Calculations on Ti3Nb2Ru6Al in Pmm2, no. 25 with LAK (remark: doubtful: the average over energy may be far from the value at the Fermi level itself, and can even change the other way) yield a mean density of states in a window of roughly ±0.4 eV centred on E_F of 0.374 states/eV per atom.
Calculations on Hf2Zr3TiFeSe2 in Cm, no. 8 with r²SCAN+rVV10 yield a mean density of states in a window of roughly ±0.4 eV centred on E_F of 0.688 states/eV per atom and a Hf3Zr3FeSe2–Zr3Ti3FeSe2 mixing energy (P31m endmembers as reference) of 23.47 meV per atom.
Calculations on the point defect Vac(Cu)^{×} (next to 4 Al, 2 Cu and 2 V) in VCu5Al2 in Pmmm, no. 47 (32-atom cell) with r²SCAN+rVV10 yield a mean density of states in a window of roughly ±0.4 eV centred on E_F of 0.326 states/eV per atom, a total spin moment per cell of 0.000 Bohr magnetons and a maximum site-projected spin moment of 2.123 Bohr magnetons.
With PBEsol, we obtain for the point defect V(Sr)^{×} in SrAg2GaSn in Imm2, no. 44 (25-atom cell) a mean density of states in a window of roughly ±0.4 eV centred on E_F of 0.422 states/eV per atom.
Calculations on the point defect Pd(Cm)^{×} in CmPd3 in Pm-3m, no. 221 (32-atom cell) with AM05 (remark: doubtful) yield a mean density of states in a window of roughly ±0.4 eV centred on E_F of 0.764 states/eV per atom.
Calculations on YPdZn4 in F-43m, no. 216 with LDA yield a mean density of states in a window of roughly ±0.4 eV centred on E_F of 0.541 states/eV per atom.
Calculations on the point defect Si(Ge) (site 2 of 3) in Ti3Ta3Ge4 in C2, no. 5 (1 in 12) with vdW-DF3-opt1 yield a mean density of states in a window of roughly ±0.4 eV centred on E_F of 0.406 states/eV per atom.
Calculations on the point defect Cr(V) in V2Ir9Zn in P4/mmm, no. 123 (1 in 8) with r²SCAN yield a mean density of states in a window of roughly ±0.4 eV centred on E_F of 0.740 states/eV per atom.
With PBEsol, we obtain for the point defect Sc(Ta) (next to 6 Nb and 2 Ta) in ordered Ta0.1875Nb0.8125 in Amm2, no. 38 (1 in 6) a mean density of states in a window of roughly ±0.4 eV centred on E_F of 1.402 states/eV per atom.
With r²SCAN-L, we obtain for WSi5C5N in P1, no. 1 (close pair) a mean density of states in a window of roughly ±0.4 eV centred on E_F of 0.423 states/eV per atom.
Calculations on PtBiSe in P213, no. 198 with HSE06 yield a mean density of states in a window of roughly ±0.4 eV centred on E_F of 0.361 states/eV per atom.
Calculations on SrLaPd2As2 in P-3m1, no. 164 with r²SCAN (remark: doubtful) yield a mean density of states in a window of roughly ±0.4 eV centred on E_F of 0.302 states/eV per atom.